Compound  Space group  Case  Functional  Remark  Result
orthorhombic ordered Cs0.5Rb0.5NaZrO3  Amm2  -  DFT (PBEsol)  -  elastic-constant Debye temperature T_D 263.4 K
tetragonal Ba1 Bi1 F1 Sr1  P4/nmm  -  r2SCAN+D3(BJ)  without LO-TO splitting  ω_max(Γ) 206 1/cm
rhombohedral In2 Mg1 O6 Si1  R-3  -  DFT (r2SCAN)  -  hole effective mass (harmonic mean over directions) 2.051 m_e; highest Gamma-point phonon wavenumber of the calculated cell 743.1 1/cm
PbPtO4  Cmmm  -  r2SCAN+rVV10  doubtful: it includes the strain energy of another functional's geometry  E_f -0.84 eV atom⁻¹
tetragonal Ba1 Pt2 Sn2  I4/mmm  -  SevenNet-l3i5 (machine-learned potential)  -  wavenumber of the lowest-lying optical phonon at the Brillouin zone centre (negative if imaginary) -48.10 1/cm
Ag4Sn  C2/m  -  hybrid DFT (HSE06)  -  electronic DOS in a window of about ±0.2 eV centered on the Fermi energy 0.212 states/eV per atom
tetragonal Cu1 Ga2 Hf1  P4/mmm  same cell size and shape as TaCuGa2  r2SCAN+D3(BJ)-ATM  -  electronic DOS in a window of about ±0.2 eV centered on the Fermi energy 0.279 states/eV per atom; mean Fermi speed 7.294 10⁵ m/s
tetragonal Ag1 Cd2 Zr1  P4/mmm  -  MACE-MPA-0 (machine-learned potential)  -  compression modulus 68 GPa
monoclinic ordered In0.5Al0.5As0.75Sb0.25  Cm  -  DFT (PBEsol)  -  hole effective mass (harmonic mean over directions) 0.088 m_e
tetragonal Bi1 Mg1 Rb1  P4/nmm  -  DFT (PBEsol)  -  compression modulus 20 GPa
rhombohedral Ge2 Ir1 Sr1  R-3m  -  DFT-LDA  -  electronic DOS in a window of about ±0.2 eV centered on the Fermi energy 0.606 states/eV per atom; mean Fermi speed 4.035 10⁵ m/s
orthorhombic Al3 As1 P2  C222  -  r2SCAN+SOC  -  hole effective mass (harmonic mean over directions) 0.332 m_e